β-(AlxGa1−x)2O3 (x = 0.375)/β-(AlxGa1−x)2O3 (x = 0.125) heterojunction, (010) orientation, at the in-plane lattice constant of β-Al0.25In0.25Ga1.5O3 by a dielectric-dependent hybrid with spin–orbit coupling (remark: this method failed a lab check: barrier for holes) → hole barrier from β-Al0.75Ga1.25O3 into β-Al0.25Ga1.75O3 -0.024 eV
P6/mmm HfB2(0001) on 6H SiC(0001)B by r2SCAN+rVV10 → shortest nearest-neighbour distance across the interface 2.40 Å, interface dipole (ID) -0.12 eV